TlFeO4C (P2_1/c) / r²SCAN+U / theoretical Eg: 1.65 eV
Al2Mg2O5 (C2/m) / r²SCAN / theoretical Eg: 5.51 eV
Ga4O5 (C2/c) / r²SCAN / theoretical Eg: 2.91 eV
BiPd3 (Pm-3m) / r²SCAN+rVV10 / theoretical Eg: 0.00 eV